DFT results

| Crystal | Space group | Case | Theory | Remark | Result |
|---|---|---|---|---|---|
| pristine rhodium (111) substrate | - | C atom (in CH3; bonded to 3 H, and to 2 Rh of the surface; one of 2 alike) of reacted SiMe3(NHSiMe3) (split into C4H13NSi2 (on Rh) and 2 × CH3 (on Rh)), coverage 1.01 per nm² | r2SCAN ΔSCF on r2SCAN+rVV10 geometries | not checked against measurements; other products may be lower | core-level C 1s binding-energy shift (relative to C bonded to 3 H and Si in gaseous SiMe3(NHSiMe3), after adding the adsorbate-free surface's work function) -0.39 eV; initial-state part of the C 1s shift (relative to C bonded to 3 H and Si in gaseous SiMe3(NHSiMe3), after adding the adsorbate-free surface's work function) 2.90 eV; final-state (screening) part of the C 1s shift (relative to C bonded to 3 H and Si in gaseous SiMe3(NHSiMe3), after adding the adsorbate-free surface's work function) -3.29 eV |
| α-cristobalite SiO2(101) with 4.9 single silanols per nm² | - | C atom (bonded to 3 H and N; one of 6 alike) of intact adsorbed Al(NMe2)3, coverage 0.61 per nm² | HSE06 ΔSCF on r2SCAN+rVV10 geometries | not checked against measurements; at best metastable, as a reacted form is lower | C 1s BE shift referenced to C with 3 H and one N as bonded neighbours in Al(NMe2)3 vapour -0.20 eV |
| clean C54 TiSi$_{2}$(001) surface | - | C atom (bonded to 2 F and C, and to Si of the surface) of intact adsorbed hexafluorobutadiene, coverage 0.64 per nm² | PBEsol ΔSCF on r2SCAN+rVV10 geometries | not checked against measurements; the thin slab distorts; the surface is metastable, as it has a lower form; at best metastable, as a reacted form is lower | binding-energy shift ΔE$_{B}$ of the C 1s level from that of C bound to 2 F and one C in gaseous C$_{4}$F$_{6}$ after addition of the adsorbate-free surface's work function φ -3.89 eV |
| pristine ruthenium (0001) substrate | - | C atom (bonded to 2 H, C and S) of intact adsorbed EtSH, coverage 0.99 per nm² | RPBE ΔSCF on r2SCAN+rVV10 geometries | not checked against measurements; at best metastable, as a reacted form is lower | core-level C 1s binding-energy shift (relative to C bonded to 2 H, C and S in gaseous EtSH, after adding the adsorbate-free surface's work function) -1.61 eV |
| Si(100)-(2×1), with one H on each dimer atom | - | C atom (in C6H15O3Si; bonded to 3 H and C; one of 3 alike) of the adsorbed product of the step Si-H* + Si(OEt)4 → Si-Si(OEt)3* + EtOH, coverage 0.85 per nm² | PBEsol ΔSCF on r2SCAN+rVV10 geometries | not checked against measurements; the product may have lower forms | core-level C 1s binding-energy shift (relative to C bonded to 3 H and C in gaseous Si(OEt)4) -0.65 eV |
| amorphous HfO$_{2}$ with 6.7 OH groups/nm² | - | C atom (in CH2O; bonded to 2 H and O, and to O of the surface) of reacted HCHO (turned into CH3O2 (with OH from the slab, on Hf)), coverage 0.84 per nm² | PBEsol ΔSCF on r2SCAN+rVV10 geometries | not checked against measurements; one small patch, and a learned potential made the glass; other products may be lower | C 1s binding energy shift relative to C bonded to 2 H and O in gas-phase HCHO -2.77 eV |
| bare, unpassivated (110) RuAl | - | C atom (in CH3S; bonded to 3 H and S) of reacted MeSH (split into CH3S (on Ru) and H (on Ru)), coverage 1.00 per nm² | r2SCAN ΔSCF on r2SCAN+rVV10 geometries | not checked against measurements; other products may be lower | core-level C 1s binding-energy shift (relative to C bonded to 3 H and S in gaseous MeSH, after adding the adsorbate-free surface's work function) -2.43 eV; initial-state part of the C 1s shift (relative to C bonded to 3 H and S in gaseous MeSH, after adding the adsorbate-free surface's work function) 0.54 eV; final-state (screening) part of the C 1s shift (relative to C bonded to 3 H and S in gaseous MeSH, after adding the adsorbate-free surface's work function) -2.97 eV |
| β-Si$_{3}$N$_{4}$(0001) (6.0 NH$_{2}$/nm², 6.0 NH/nm²) | - | C atom (in C12H27HfO3; bonded to 3 H and C; one of 9 alike) of the adsorbed product of the step N-H* + Hf(OtBu)4 → N-Hf(OtBu)3* + tBuOH, coverage 0.67 per nm² | PBEsol ΔSCF on r2SCAN+rVV10 geometries | not checked against measurements; the product may have lower forms | core-level C 1s binding-energy shift (relative to C bonded to 3 H and C in gaseous Hf(OtBu)4) -1.11 eV |
| adsorbate-free Ge(100) with buckled Ge-Ge dimers in a p(2×2) arrangement | - | C atom (bonded to H, N and C; one of 2 alike) of intact adsorbed pyridine, coverage 0.78 per nm² | PBEsol ΔSCF on r2SCAN+rVV10 geometries | not checked against measurements; less sure, as electrons probably drifted into a level that the hole pulls down | core-level C 1s binding-energy shift (relative to C bonded to H, N and C in gaseous pyridine) -0.89 eV |
| Mo(110) surface with a 1/2 ML (2×1) oxygen overlayer in threefold sites | - | C atom (in C3H9Si; bonded to 3 H and Si; one of 3 alike) of reacted SiMe3(OMe) (split into C3H9Si (on O) and CH3O (on Mo)), coverage 0.89 per nm² | r2SCAN ΔSCF on r2SCAN+rVV10 geometries | not checked against measurements; other products may be lower | core-level C 1s binding-energy shift (relative to C bonded to 3 H and Si in gaseous SiMe3(OMe), after adding the adsorbate-free surface's work function) -0.53 eV; initial-state part of the C 1s shift (relative to C bonded to 3 H and Si in gaseous SiMe3(OMe), after adding the adsorbate-free surface's work function) 1.27 eV; final-state (screening) part of the C 1s shift (relative to C bonded to 3 H and Si in gaseous SiMe3(OMe), after adding the adsorbate-free surface's work function) -1.80 eV |
| bare m-ZrO$_{2}$($\bar{1}$11) surface | - | C atom (bonded to H and 2 C; one of 5 alike) of intact adsorbed aniline, coverage 0.75 per nm² | PBEsol ΔSCF on r2SCAN+rVV10 geometries | not checked against measurements | core-level C 1s binding-energy shift (relative to C bonded to H and 2 C in gaseous aniline, 1.39 and 1.39 Å from its heavy neighbours) -0.10 eV |
| 4H-SiC | P63mc | Ta on Si's site, 4H polytype, charge +1, on the Si site with 4 C at 1.88 to 1.89 Å, atom: C with 4 Si at 1.90 to 1.92 Å, 3.1 Å from the defect | PBEsol ΔSCF on r2SCAN geometries | such values missed their lab check | ΔE$_{B}$(C 1s) relative to the same site in the perfect lattice 0.56 eV; C 1s binding energy minus its site-averaged value in the defect-free lattice 0.59 eV |